{"compound": "a-Nd0.7Al0.3O1.5 on top of 4H-SiC", "method": "dielectric-dependent PBE0", "remark": "a learned potential made the glass; 4f levels left out", "calculated insulator gap [eV]": 5.72}
{"compound": "a-LaNbO4 on top of 4H-SiC", "method": "dielectric-dependent PBE0", "remark": "a learned potential made the glass", "calculated insulator gap [eV]": 5.36}
{"compound": "a-Al0.7Ga0.3O1.5 on top of GaN", "method": "dielectric-dependent PBE0", "remark": "a learned potential made the glass", "calculated insulator gap [eV]": 6.21}
{"compound": "a-Hf0.6Nb0.4O2.2 on top of 4H-SiC", "method": "dielectric-dependent PBE0", "remark": "a learned potential made the glass", "calculated insulator gap [eV]": 5.51}
{"compound": "amorphous Hf0.6Ti0.4O2 on 4H-SiC", "method": "dielectric-dependent PBE0", "remark": "a learned potential made the glass", "calculated insulator gap [eV]": 5.33}
{"compound": "amorphous Hf0.6Ga0.4O1.8 on 4H-SiC", "method": "dielectric-dependent PBE0", "remark": "a learned potential made the glass", "calculated insulator gap [eV]": 5.78}
{"compound": "a-Ca0.9Al0.1O1.05 on top of GaN", "method": "dielectric-dependent PBE0", "remark": "a learned potential made the glass", "calculated insulator gap [eV]": 5.30}
{"compound": "a-Zn0.9Hf0.1O1.1 on top of GaN", "method": "dielectric-dependent PBE0", "remark": "a learned potential made the glass", "calculated insulator gap [eV]": 3.38}
{"compound": "a-HfSiO4 on top of 4H-SiC", "method": "dielectric-dependent PBE0", "remark": "a learned potential made the glass", "calculated insulator gap [eV]": 7.56}
{"compound": "a-Er0.5Zn0.5O0.91N0.23 on top of GaN", "method": "dielectric-dependent PBE0", "remark": "a learned potential made the glass; 4f levels left out", "calculated insulator gap [eV]": 3.28}
{"compound": "amorphous Zr0.6Si0.4O2 on GaN", "method": "dielectric-dependent PBE0", "remark": "a learned potential made the glass", "calculated insulator gap [eV]": 6.73}
{"compound": "a-Si0.8Ti0.2O2 on top of 4H-SiC", "method": "dielectric-dependent PBE0", "remark": "a learned potential made the glass", "calculated insulator gap [eV]": 7.76}
{"compound": "amorphous B2O3 on 4H-SiC", "method": "dielectric-dependent PBE0", "remark": "a learned potential made the glass", "calculated insulator gap [eV]": 10.4}
{"compound": "a-Al0.9Sn0.1O1.13N0.28 on top of GaN", "method": "dielectric-dependent PBE0", "remark": "a learned potential made the glass", "calculated insulator gap [eV]": 4.73}
{"compound": "amorphous Si0.8Zn0.2O1.8 on 4H-SiC", "method": "dielectric-dependent PBE0", "remark": "a learned potential made the glass", "calculated insulator gap [eV]": 8.28}
{"compound": "amorphous Al0.9Nd0.1O0.91N0.39 on GaN", "method": "dielectric-dependent PBE0", "remark": "a learned potential made the glass; 4f levels left out", "calculated insulator gap [eV]": 5.21}
{"compound": "amorphous Hf0.7Ta0.3O1.31N0.56 on GaN", "method": "dielectric-dependent PBE0", "remark": "a learned potential made the glass", "calculated insulator gap [eV]": 3.98}
{"compound": "a-Be0.9Y0.1O1.05 on top of 4H-SiC", "method": "dielectric-dependent PBE0", "remark": "a learned potential made the glass", "calculated insulator gap [eV]": 7.51}
{"compound": "a-Si0.7Tb0.3O1.59N0.18 on top of GaN", "method": "dielectric-dependent PBE0", "remark": "a learned potential made the glass; 4f levels left out", "calculated insulator gap [eV]": 7.10}
{"compound": "a-Ge2Sc2O7 on top of GaN", "method": "dielectric-dependent PBE0", "remark": "a learned potential made the glass", "calculated insulator gap [eV]": 5.99}
{"compound": "amorphous Hf0.8Ho0.2O1.9 on GaN", "method": "dielectric-dependent PBE0", "remark": "a learned potential made the glass; 4f levels left out", "calculated insulator gap [eV]": 6.10}
{"compound": "a-Si0.7Ba0.3O1.7 on top of GaN", "method": "dielectric-dependent PBE0", "remark": "a learned potential made the glass", "calculated insulator gap [eV]": 7.67}
{"compound": "a-Si0.7Y0.3O1.85 on top of 4H-SiC", "method": "dielectric-dependent PBE0", "remark": "a learned potential made the glass", "calculated insulator gap [eV]": 7.81}
{"compound": "a-Y0.8Al0.2O1.5 on top of GaN", "method": "dielectric-dependent PBE0", "remark": "a learned potential made the glass", "calculated insulator gap [eV]": 6.09}
{"compound": "a-Nb0.6Si0.4O2.3 on top of GaN", "method": "dielectric-dependent PBE0", "remark": "a learned potential made the glass", "calculated insulator gap [eV]": 6.14}